reaction HCl* → Cl* + H* on Al/Cu-terminated θ-CuAl2(101)
functional: harmonic transition-state theory on optB88-vdW//rev-vdW-DF2
remark: the same calculation in rev-vdW-DF2 missed its lab check on barriers
200 °C forward rate constant, log10(k/s⁻¹): 11.5
300 °C forward rate constant, log10(k/s⁻¹): 11.6
400 °C forward rate constant, log10(k/s⁻¹): 11.6
log10 of the reverse rate coefficient in s⁻¹ per surface site at 300 °C, for unit coverages of the reacting species: -0.9
log₁₀ of the surface reaction probability per collision from the gas phase at 300 °C: -0.3

tungsten monocarbide (P-6m2, No. 187), Ca at the W position (Ca_{W})
functional: optB86b-vdW on r2SCAN geometries
remark: not checked against measurements; may not be converged with the cell's size
solution energy of Ca relative to bulk Ca and bulk W: 5.48 eV

amorphous In-Ga-Zn oxide (In:Ga:Zn = 2:1:2), In atom (bonded to 6 O; 2.37 Å from the defect) at an O vacancy (charge +2; the missing O was bonded to 2 In and 1 Zn; nearest metals In at 1.7 Å, In at 2.4 Å, Zn at 2.8 Å, Ga at 3.1 Å and Zn at 3.5 Å)
functional: r2SCAN
remark: not checked against measurements; a learned potential made the glass; without the cell's charged background, about 0.2 eV higher per unit of positive charge; with the core hole its sign may differ
initial-state chemical shift of the In 1s binding energy from its mean in the defect-free film: 0.14 eV
change in the atom's initial-state In 1s binding energy on introducing the defect: 0.41 eV

V at an W site in a-W2C, site-averaged
functional: PBEsol on r2SCAN geometries
remark: not checked against measurements; a learned potential made the glass
substitution energy relative to bulk V and bulk W: -0.98 eV

interstitial Si near the interface of SiO2 on Si(001) (model 3), located 2.3 Å inside the amorphous SiO2 layer from interface 1, coordinated by 2 O + 2 Si at charge +2 and by 3 Si at charge -2
functional: HSE06
remark: one site in one model; one charge is only metastable; includes a wider rearrangement of the stack; the defect moves or rebonds away from this site; not converged with the cell's size; its depth differs with its charge; this method missed its lab check
(+2/0) charge transition level above the Si VBM: -0.74 eV
CTL (+2/0) depth below the Si CBM: 1.87 eV
+2/0 trap level above the valence band edge of amorphous SiO2: 2.71 eV
trap depth below the conduction band of amorphous SiO2, +2/0 transition: 4.77 eV
(+1/0) charge transition level above the Si VBM: -1.62 eV
CTL (+1/0) depth below the Si CBM: 2.74 eV

Cu on the Ir site at the coincidence interface between IrAl(110) and Ta-terminated TaN(0001) in the WC structure, solute coverage 1 atom per 1.14 nm², 9:16 coincidence cell, 5.9° rotation, TaN strained -0.4% and -4.2%
functional: r2SCAN
remark: this method missed its lab check; an idealized interface, with no sites tried inside the TaN; the host has moments that may be an artifact; the conductor would break within itself first
Rice-Wang embrittlement energy per solute atom, signed negative for embrittlers and positive for cohesion enhancers, solute ending up on the TaN fracture surface: 0.27 eV
ΔW_sep/A, solute on the TaN fracture surface: 0.04 J/m2

(Y, Nb):HfO2, antipolar orthorhombic Pbca, Y/(all cations) = 6.25%, Nb/(all cations) = 6.25%, lattice-matched to the polar phase's (001) plane under 0% biaxial strain, own minimum-energy orientation, cation disorder from a single Hf28Y2Nb2O64 SQS
functional: PBEsol
remark: not checked against measurements
ΔE relative to the polar Pca2_1 film: -13.7 meV per formula unit

otherwise clean GaP(001) with the 2×4 mixed-dimer reconstruction, reaction PH3(g) + Cl* → PH2* + HCl(g) (exchange with a surface group; the molecule's H atom bonds to the surface group's Cl atom, and the rest of the molecule stays on the surface) at a surface Ga atom, with H bonded to a neighboring P, cell area 2.36 nm²
functional: transition-state theory on RPBE//r2SCAN+rVV10
remark: not checked against measurements; a lower path may exist; the barrier may be largely the molecule's release from another site
base-10 logarithm of the forward reaction rate (s⁻¹ per vacant site) for the gaseous reactant at 1 Torr and 400 °C: -5.2
base-10 logarithm of the forward reaction rate (s⁻¹ per vacant site) for the gaseous reactant at 1 Torr and 550 °C: -3.7
base-10 logarithm of the forward reaction rate (s⁻¹ per vacant site) for the gaseous reactant at 1 Torr and 700 °C: -2.7